AuNa2Sb [No. 194] was studied in r2SCAN+rVV10, where its ρ equals 6.23 g/cm³, its energy relative to competing phases equals 40 meV atom⁻¹, its energy of cohesion equals 2.69 eV atom⁻¹ and its DOS at the Fermi level equals 0.05 per eV per atom.
Within r2SCAN+rVV10, CsIF2 [P4/mmm] is found to have a ρ of 4.42 g/cm³ and an energy of cohesion of 3.00 eV atom⁻¹.
Li4CoH4 [I4/m] was studied in r2SCAN+rVV10, where its ρ equals 2.06 g/cm³, its energy relative to competing phases equals 126 meV atom⁻¹, its energy of cohesion equals 2.61 eV atom⁻¹ and its DOS at the Fermi level equals 0.08 per eV per atom.
Within vdW-DF-cx, Pb2TiO4 [Imm2] is found to have a ρ of 8.12 g/cm³.